Computed values

* C on O's site with added H near the interface of amorphous SiO2 on amorphous InGaZnO4 (model 2), 3.4 Å into the amorphous InGaZnO4 from interface 2: hybrid DFT (HSE06) (remark: one site in one model; a metastable level; the glass itself may hold the carrier; the passivant doesn't stay bonded at the defect; includes a wider rearrangement of the stack; an unsure charge correction; its depth differs with its charge; this method missed its lab check) (+7/+5) charge transition level above the VBM of amorphous InGaZnO4 2.55 eV